First-principles data

K2Ag2ZrTe4 (C222) by SCAN+rVV10 => volume 33 Å³/atom
monoclinic Ta10AlZn (#12) by GGA-PBEsol => volume 17 Å³/atom
Y2PtSi (P21/m) by r²SCAN => volume 23 Å³/atom
SrCu2Sn2 (P-1) by SevenNet-0 (machine-learned potential) => volume 23 Å³/atom